{"compound": "monoclinic TaNbNi2Al4", "space_group": "Cm, No. 8", "system": "Ta-site Zr, 1/4 substitution", "method": "DFT-r2SCAN", "substitution energy E_sub [eV]": -0.83}
{"compound": "orthorhombic Zr5Zn2Sn", "space_group": "Fmmm, No. 69", "system": "neutral antisite Zr on the Zn sublattice, 32-site supercell, all Δμ = 0 relative to the elemental phases", "method": "DFT-HSE06", "remark": "doubtful: it includes the strain energy of another functional's geometry", "defect formation energy [eV]": 0.35}